{"compound": "atom of arsenic moving along Si(III)-O-Si(IV) bridge 6 (bridging angle 131°) at the model A interface between (110)-oriented silicon and SiO2", "method": "HSE06", "total-energy change for the migration step [eV]": 0.280, "E_mig [eV]": 0.76}
{"compound": "O/Pd(111) at +1% strain", "method": "r²SCAN (VASP)", "adsorption energy of atomic oxygen at 1/4 monolayer coverage [eV]": -1.55, "perpendicular O vibrational frequency at 1/4 ML [cm-1]": 429}
{"compound": "insertion of BF into the H3CH2Si–GeH3 bond", "method": "ωB97M-V (PySCF)", "energy barrier of the insertion reaction [kJ/mol]": 95.66}
{"compound": "hydrogen defect of charge +1 moving along an O-Si⁴⁺-O unit in the amorphous SiO2 network (structure A, around site 40, 128° and 128° Si-O-Si bridges)", "method": "HSE06 (VASP, on relaxed structures, arrangements: 3)", "form. energy (ref. atom in c-Si and same-charge host) [eV]": -5.30}
{"compound": "O_ads on Re(0001) covered with one monolayer of Ru and then dosed with 30 L of O2 at 400 K", "method": "kinetic Monte Carlo on BEEF-vdW (VASP)", "atomic oxygen coverage Θ [ML]": 0.55}
{"compound": "Sn substituting for Si in plane 3 (site 1, 4 Si neighbors) at the a-Ti0.50Si0.50/Si interface, sample 11", "method": "r²SCAN (VASP, unrelaxed, k points: 4, spin orbit: False)", "segregation energy relative to the bulk [eV]": 0.12, "change in n-type Schottky barrier height [eV]": -0.024}
{"compound": "Σ11(332) grain boundary in copper with oxygen occupying interstitial position 1", "method": "LDA (CP2K, on a learned potential's structure)", "specific resistance γR [fΩ m²]": 0.475}
{"compound": "atomic oxygen on the Co monolayer supported on Rh(111) at a strain of -4%", "method": "the mean of r²SCAN and BEEF-vdW", "adsorption energy of atomic oxygen at 1/4 monolayer coverage [eV]": -2.80, "adsorption energy E_ads of the O added between 1/4 and 1/2 ML [eV]": -1.53, "adsorption energy E_ads of the O added between 1/2 and 1 ML [eV]": -1.64, "adsorption-induced work-function shift ΔΦ at θ = 1/4 ML [eV]": 0.50, "energy to exchange the top two layers with adsorbed oxygen [eV atom⁻¹]": 0.35}